First-principles data

## Ir3Zr2Mg (P4/mmm, No. 123), ruthenium on the iridium site (Ru_Ir) (next to 6 Ir, 4 Mg and 4 Zr), sublattice concentration 1/12
r2SCAN results
substitution energy: 0.4 eV

## Nb4Ta2As3P3 (C2, No. 5), antimony on the phosphorus site (Sb_P) (next to 3 Nb and 3 Ta), sublattice concentration 1/9
PBEsol results
substitution energy: 2.5 eV

## Al3CoRhIr (P4mm, No. 99), silver on the iridium site (Ag_Ir), sublattice concentration 1/4
PET-OMat-S (machine-learned potential) results
substitution energy: 2.3 eV

## NiZr4Ge (I422, No. 97), tin on the germanium site (Sn_Ge), sublattice concentration 1/4
PBEsol results
substitution energy: 1.2 eV

## Hf2CSn (R-3m, No. 166), yttrium on the hafnium site (Y_Hf), sublattice concentration 1/14
optB88-vdW results
remark: doubtful: it includes the strain energy of another functional's geometry
substitution energy: 0.0 eV

## Sn3Zr5Si (P6_3/mcm, No. 193), indium on the tin site (In_Sn), sublattice concentration 1/12
r2SCAN results
substitution energy: 0.7 eV

## RuMoNb6 (I4/mmm, No. 139), gold on the ruthenium site (Au_Ru), sublattice concentration 1/4
optB88-vdW results
remark: doubtful: it includes the strain energy of another functional's geometry
substitution energy: 0.9 eV

## W (Im-3m), Gd substituting for W, 1 in 32
SevenNet-0 (machine-learned potential) results
substitution energy: 1.6 eV

## Zn5Cd5S8Te2 (P1, No. 1), antimony on the cadmium site (Sb_Cd) (site 5 of 5), sublattice concentration 1/10
r²SCAN+D3(BJ) results
remark: doubtful: it includes the strain energy of another functional's geometry
substitution energy: 2.8 eV

## Al3Cu4PtCo2 (P3m1, No. 156), zinc on the copper site (Zn_Cu) (site 4 of 4), sublattice concentration 1/12
r2SCAN results
substitution energy: -0.3 eV

## Ti3Ag3S8 (R-3m), Sn substituting for Ti, 1 in 6
rev-vdW-DF2 results
remark: doubtful: it includes the strain energy of another functional's geometry
substitution energy: 2.9 eV

## α-MoB2 (P6/mmm), Y substituting for Mo, 1 in 8
HSE06 results
remark: doubtful: it includes the strain energy of another functional's geometry
substitution energy: -1.6 eV

## FeV3Nb2 (R-3m, No. 166), osmium on the iron site (Os_Fe), sublattice concentration 1/4
revTPSS results
remark: doubtful: it includes the strain energy of another functional's geometry
substitution energy: -0.7 eV

## Hf2CSe (R3m, No. 160), tin on the hafnium site (Sn_Hf) (site 1 of 2), sublattice concentration 1/14
PBEsol results
substitution energy: 5.0 eV

## GaZnCoRh (F-43m, No. 216), lead on the gallium site (Pb_Ga), sublattice concentration 1/8
MACE-MPA-0 (machine-learned potential) results
substitution energy: 2.1 eV

## WNbS2Te2, phosphorus on the sulfur site (P_S) (next to 2 Nb and 1 W) in a sheet, sublattice concentration 1/12
SevenNet-0 (machine-learned potential) results
substitution energy: 0.9 eV

## AlWO4 (C2/m, No. 12), gold on the tungsten site (Au_W), sublattice concentration 1/6
r2SCAN results
remark: doubtful: it includes the strain energy of another functional's geometry
substitution energy: 7.6 eV

## CuYSi (P6_3/mmc, No. 194), scandium on the yttrium site (Sc_Y), sublattice concentration 1/8
PBEsol results
substitution energy: 0.3 eV

## Mn4CrW (F-43m, No. 216), iron on the tungsten site (Fe_W), sublattice concentration 1/4
r2SCAN results
remark: doubtful
substitution energy: 0.4 eV

## PtBaSi3 (I4mm, No. 107), palladium on the platinum site (Pd_Pt), sublattice concentration 1/5
PET-OMat-S (machine-learned potential) results
substitution energy: 0.6 eV

## FeSi2 (P4/mmm), Ge substituting for Si, 1 in 16
LDA results
remark: doubtful: it includes the strain energy of another functional's geometry
substitution energy: 0.7 eV

## TiTa2SiC4 (P3m1, No. 156), scandium on the tantalum site (Sc_Ta) (site 1 of 2), sublattice concentration 1/8
r2SCAN results
substitution energy: -1.0 eV

## PdPt2Ti2 (P4/mbm, No. 127), iridium on the platinum site (Ir_Pt), sublattice concentration 1/12
SCAN+rVV10 results
remark: doubtful: it includes the strain energy of another functional's geometry
substitution energy: 0.3 eV

## Al3TaLaSr3O12 (Amm2, No. 38), tin on the aluminum site (Sn_Al) (site 2 of 2), sublattice concentration 1/6
HSE06 results
substitution energy: 1.6 eV

## CaCu4Si3 (P4/mmm), Bi substituting for Si (5-fold site), 1 in 12
LDA results
remark: doubtful: it includes the strain energy of another functional's geometry
substitution energy: 0.8 eV

## Mg4Zn3 (R-3), Ag substituting for Mg (next to 8 Mg and 6 Zn), 1 in 16
r²SCAN+rVV10+SOC results
substitution energy: -0.6 eV

## Ti3NbO8 (Pmm2, No. 25), nitrogen on the oxygen site (N_O) (site 2 of 6), sublattice concentration 1/16
PBEsol results
substitution energy: 3.0 eV

## In4TeSe2S (Pm, No. 6), germanium on the indium site (Ge_In) (site 4 of 8), sublattice concentration 1/16
LDA results
remark: doubtful: it includes the strain energy of another functional's geometry
substitution energy: 1.4 eV

## Nb8AsP7 (Amm2), C substituting for P (site 3 of 5), 1 in 14
HSE06 results
substitution energy: 2.8 eV

## zinc orthosilicate-V (Imma, No. 74), silver on the zinc site (Ag_Zn) (site 2 of 3), sublattice concentration 1/8
BEEF-vdW results
remark: doubtful: it includes the strain energy of another functional's geometry
substitution energy: 3.6 eV

## PbMgKCs (Pm, No. 6), antimony on the lead site (Sb_Pb), sublattice concentration 1/12
LDA results
remark: doubtful: it includes the strain energy of another functional's geometry
substitution energy: -0.9 eV

## IrCaSr2 (Pnma, No. 62), cobalt on the iridium site (Co_Ir), sublattice concentration 1/8
PBEsol results
substitution energy: 1.7 eV